Calculated properties

ωB97M-V//ωB97X-D3(BJ) run on gaseous SnMe2Br2, name: dibromodimethyltin finished: energy of the relaxed cation relative to the cation at the neutral geometry = -0.72 eV
ωB97M-V//ωB97X-D3(BJ) run on gaseous Si(NMe2)2(OMe), name: bis(dimethylamido)(methoxo)silicon finished: energy of the relaxed cation relative to the cation at the neutral geometry = -1.60 eV, anion relaxation energy (E_relaxed − E_neutral geometry) = -0.76 eV
ωB97M-V//ωB97X-D3(BJ) run on gaseous PtI4, name: platinum tetraiodide finished: energy of the optimised, rearranged cation relative to the vertically ionised molecule = -1.11 eV, anion relaxation energy (E_relaxed − E_neutral geometry) = -0.35 eV
ωB97M-V//ωB97X-D3(BJ) run on gaseous InCl3(thf), name: trichloro(tetrahydrofuran)indium finished: energy of the relaxed cation relative to the cation at the neutral geometry = -1.07 eV, ΔE for relaxation of the anion from the neutral geometry to a weakly bound fragment complex = -1.44 eV
ωB97M-V//ωB97X-D3(BJ) run on gaseous AlCl(NEtMe), name: chloro(ethylmethylamido)aluminium finished: energy of the optimised, rearranged cation relative to the vertically ionised molecule = -1.27 eV, anion relaxation energy (E_relaxed − E_neutral geometry) = -0.58 eV
ωB97M-V//ωB97X-D3(BJ) run on gaseous Mo(allyl)2, name: bis(allyl)molybdenum (remark: a ground state's spin is unsure) finished: energy of the relaxed cation relative to the cation at the neutral geometry = -0.53 eV, anion relaxation energy (E_relaxed − E_neutral geometry) = -0.55 eV
ωB97M-V//ωB97X-D3(BJ) run on gaseous Si(NH2)(NMe2)3, name: aminotris(dimethylamino)silane finished: energy of the relaxed cation relative to the cation at the neutral geometry = -0.66 eV
ωB97M-V//ωB97X-D3(BJ) run on gaseous HfF(OH)3, name: fluorotrihydroxohafnium finished: energy of the relaxed cation relative to the cation at the neutral geometry = -0.66 eV
ωB97M-V//ωB97X-D3(BJ) run on gaseous AlCl2(SH), name: dichloro(sulfanyl)aluminium finished: energy of the relaxed cation relative to the cation at the neutral geometry = -0.49 eV
ωB97M-V//ωB97X-D3(BJ) run on gaseous IrI4, name: iridium tetraiodide (remark: spin-contaminated) finished: energy of the relaxed cation relative to the cation at the neutral geometry = -0.35 eV
ωB97M-V//ωB97X-D3(BJ) run on gaseous ZnEt2(PMe3), name: diethyl(trimethylphosphine)zinc finished: energy of the relaxed cation relative to the cation at the neutral geometry = -0.98 eV
ωB97M-V//ωB97X-D3(BJ) run on gaseous Rh(EtCp)(cod), name: (1,5-cyclooctadiene)(ethylcyclopentadienyl)rhodium finished: energy of the relaxed cation relative to the cation at the neutral geometry = -0.54 eV
ωB97M-V//ωB97X-D3(BJ) run on gaseous AlF3(thf), name: trifluoro(tetrahydrofuran)aluminium finished: ΔE for relaxation of the cation from the neutral geometry to a weakly bound fragment complex = -1.07 eV
ωB97M-V//ωB97X-D3(BJ) run on gaseous BiOCl, name: chlorooxobismuth finished: energy of the relaxed cation relative to the cation at the neutral geometry = -0.41 eV, anion relaxation energy (E_relaxed − E_neutral geometry) = -0.21 eV
ωB97M-V//ωB97X-D3(BJ) run on gaseous GaCl2(NSi2H6), name: dichloro(disilylamido)gallium finished: energy of the relaxed cation relative to the cation at the neutral geometry = -0.60 eV, anion relaxation energy (E_relaxed − E_neutral geometry) = -1.56 eV
ωB97M-V//ωB97X-D3(BJ) run on gaseous B(OMe), name: methoxoboron finished: energy of the relaxed cation relative to the cation at the neutral geometry = -0.35 eV